HSE06 ΔSCF on r2SCAN+rVV10 geometries run on hydroxylated monoclinic ZrO2(001), with 7.5 bridging OH per nm², surface Zr atom (bonded to 6 O, and to O of the adsorbate; 1.1 Å below the adsorbate-free surface's top heavy atom) beside the adsorbed product of the step O-H* + Ti(OiPr)4 → O-Ti(OiPr)3* + iPrOH, coverage 0.93 per nm² (remark: its lab check passed, but had no case like this; the product may have lower forms; less sure for a transition metal in a compound) finished: Zr 3d5/2 relative binding energy (substrate line set to zero) = -0.11 eV